Computed values

Task: estimate the GGA-PBE result for La3FeAl2O9 (P4/mmm, No. 123).
Answer: volume 11 Å3/atom

Q: What does CHGNet 0.3.0 (machine-learned potential) give for MgZn2O3 (P3m1) (-3% biaxial strain in the (0001) plane)?
A: The wavenumber of the lowest-lying optical phonon at the Brillouin zone centre (negative if imaginary) is 45.43 cm^-1.

Q: What does GGA-PBE give for rhombohedral BaTiO3 (R3m) (+2.4% biaxial strain in the (0001) plane, other dimensions held)?
A: The average nearest-neighbor distance ⟨dNN⟩ is 2.053 Å, the minimum distance from Ba to its nearest neighbors is 2.798 Å and the maximum first-shell Ba–neighbour separation r_max is 3.008 Å.

Task: estimate the GGA-PBEsol result for Ba2SrTi3O9 (Cmmm, No. 65) (pressure: 5 GPa).
Answer: electron effective mass 0.55 m0

Task: estimate the MACE-MPA-0 (machine-learned potential) result for SnGe3Si2N8 (Pm, No. 6).
Answer: E_f -0.3 eV per atom

Task: estimate the HSE result for a sheet of WSSe (remark: doubtful).
Answer: ionization potential (IP) 5.5 eV

Q: What does HSE06@PBE give for GaAlSbAs (R3m, No. 160)?
A: The computed Eg^dir is 0.993 eV.

Task: estimate the GGA-PBEsol result for MnCo2Ge (Fm-3m).
Answer: ΘD (elastic) 502.5 K

Task: estimate the SevenNet-l3i5 (machine-learned potential) result for ZnO (P42/mnm, No. 136) (uniaxially strained by -1% along [001]).
Answer: energy relative to the unstrained structure 0.452 meV atom⁻¹ and axial stress under uniaxial loading (tensile positive) -1.108 GPa

Task: estimate the SCAN result for TiMoCN (R3m, No. 160).
Answer: electronic density of states near the Fermi level (within about 0.2 eV) 0.369 states/eV per atom and ⟨vF⟩ 5.456 10⁵ m/s

Task: estimate the GGA-PBE result for Pb3HfTi2O9 (P-3m1, No. 164).
Answer: computed energy gap 2.2 eV

Task: estimate the rev-vdW-DF2 result for MgCdO2 (P4/nmm).
Answer: calculated density 6.016 g cm⁻³, average nearest-neighbor distance ⟨dNN⟩ 2.126 Å, a-axis length 3.214 Å, unit-cell parameter c 9.017 Å and mean bond length between the Mg site and its 4 nearest neighbours 2.184 Å